First-principles data

Co1 Ru1 Sn8 (I-4c2, no. 120)
functional: SevenNet-0 (machine-learned potential)
ΔH<sub>f</sub>: -0.12 eV/atom

Ag1 Bi1 O2 (R-3m, no. 166), (0001)-plane biaxial strain: +0.5%
functional: DFT-PBE
unit-cell parameter a: 3.716 Å
c: 19.13 Å
calculated density: 7.595 g/cc
nearest-neighbor distance averaged over all atoms: 2.158 Å
shortest Bi–neighbor distance in the first coordination shell: 2.419 Å
distance from bismuth to the furthest atom in its first coordination sphere: 2.419 Å